| Formula | System | Method | Remark | O K-edge absorption onset shift relative to the same atom without the defect [eV] | Shift of the intensity-weighted mean energy of the O K-edge absorption vs. the same atom with the defect absent [eV] |
|---|---|---|---|---|---|
| amorphous InGaZnO4 | O atom (neighbours Ga at 1.86 Å (which has 4 O), Zn at 1.98 Å (4 O), Zn at 2.24 Å (4 O), In at 2.25 Å (5 O); 2.43 Å from the defect) at an O vacancy (charge +2; the missing O was bonded to 2 In, 1 Ga and 1 Zn; nearest metals Ga at 2.1 Å, In at 2.4 Å, Zn at 2.6 Å, In at 2.8 Å and Zn at 3.2 Å) | r2SCAN with a full core hole | such values missed their lab check; a learned potential made the glass; includes a lasting rearrangement of the glass | 0.05 | -0.25 |